{"compound": "Al4SiC4", "space_group": "Pnnm", "method": "the study of doping limits (r2SCAN, against HSE06's band edges)", "VBM-referenced Fermi energy at the hole-doping limit [eV]": 1.12, "EC − EF at the n-type doping limit [eV]": 0.52, "lower of the n-type and p-type doping limits [eV]": 0.52}
{"compound": "rubidium fluoride", "space_group": "P63/mmc", "method": "r2SCAN+rVV10", "net magnetic moment μ [μ_B/atom]": 0.0}
{"compound": "HfWC2 (hafnium tungsten carbide)", "space_group": "P63/mmc", "system": "(10-13) surface", "method": "r2SCAN meta-GGA", "surface formation energy [J/m^2]": 2.9}
{"compound": "CsHfReN4 (cesium hafnium rhenium nitride)", "space_group": "R-3m", "method": "r2SCAN meta-GGA", "net magnetic moment μ [μ_B/atom]": 0.0}
{"compound": "Ba4Ta6O19", "space_group": "I23", "method": "r2SCAN meta-GGA", "ΔEf [eV atom⁻¹]": -3.3}
{"compound": "Aurivillius-phase Bi2W2O9", "space_group": "Pbcn", "method": "r2SCAN meta-GGA", "clamped-ion permittivity ε∞ computed with the r2SCAN functional": 5.58}
{"compound": "AgGaSi3H2Cl3", "space_group": "P-1", "method": "HSE06 hybrid DFT", "calculated electronic band gap [eV]": 2.9}
{"compound": "intermetallic Zr2OsPd2Hg2", "space_group": "I4/mmm", "method": "r2SCAN meta-GGA", "mean atomic volume [Å³ per atom]": 19}
{"compound": "Cs3Sc7Zr3S15", "space_group": "Cm", "system": "(20-3) surface", "method": "r2SCAN meta-GGA", "remark": "may be polar", "surface formation energy [J/m^2]": 0.5}
{"compound": "Al3F11", "space_group": "P21/c", "system": "(111) surface", "method": "r2SCAN meta-GGA", "remark": "may be polar", "surface formation energy [J/m^2]": 0.9}
{"compound": "Ti2Ge2N", "space_group": "P63/mmc", "method": "r2SCAN meta-GGA", "net magnetic moment μ [μ_B/atom]": 0.0}
{"compound": "LiBi3O8 (lithium bismuth oxide)", "space_group": "P21/c", "method": "HSE06 hybrid DFT", "calculated minimum direct energy gap [eV]": 1.07}